Calculated properties

Calculations on Fe$_{2}$AsTe [P6$_{3}$/mmc, no. 194] with DFT-r2SCAN (remark: doubtful: it relaxed to a cell whose proportions differ from the given one's by over 8%; without LO-TO splitting) yield an ω$_{max}$(Γ) of 197 cm^-1.
Calculations on C$_{4}$H$_{12}$F$_{4}$O$_{2}$Te$_{2}$Ge$_{2}$ [P-1, no. 2] (at 4.5 GPa) with SG4 yield an electron effective mass m* of 0.70 mₑ.
Calculations on ordered Sr$_{0.5}$Ca$_{0.5}$Ni$_{2}$F$_{6}$ [C2/m, no. 12] (+2% biaxial strain parallel to (001), zero out-of-plane strain) with DFT-HSE06 yield a mean NN distance of 2.063 Å, a shortest F nearest-neighbour distance of 2.008 Å and a longest F–X distance (X = first-shell neighbor) of 2.068 Å.
With PET-OMat-S (machine-learned potential), we obtain for Cs2UI6 (cesium uranium iodide) [P-3m1, #164] a formation energy from the elements of -1.4 eV per atom.